Ga5IrZr (P4/mmm) | r2SCAN meta-GGA | V/N 17.0 Å³ per atom
Ag7Pb3 (C2/m) | HSE06 hybrid DFT | theoretical VBM–CBM gap 0.00 eV
O8TiZr3 (P-4m2) | LAK | theoretical VBM–CBM gap 2.87 eV
ZnSe (zinc(II) selenide) (P63/mmc) | PBEsol+SOC | near-Fermi-level density of states (DOS, window half-width ≈ 0.2 eV) 0.160 states/eV per atom | mean Fermi velocity ⟨v_F⟩ 3.267 10⁵ m/s
Co3RuSi8 (Cmmm), pressurized to 4 GPa | r2SCAN meta-GGA | V/N 12.8 Å³ per atom
Pd5Cu3 (P4/mmm), +1.5% shear strain between [100] and [001] | BLYP | near-Fermi-level density of states (DOS, window half-width ≈ 0.2 eV) 0.975 states/eV per atom
C4HP5 (P21/c) | rVV10 | lowest zone-centre optic mode frequency (negative when imaginary) 37.59 1/cm
CrN4Ta4W3 (I4mm), -1.5% (001) biaxial strain | r2SCAN meta-GGA | unit cell dimension a 4.264 Å | length of lattice vector c 15.69 Å | density 16.11 g cm⁻³ | average nearest-neighbor distance ⟨d_NN⟩ 2.168 Å | minimum first-shell coordination distance d_min of Cr 2.122 Å | largest Cr–ligand distance in the first coordination shell 2.122 Å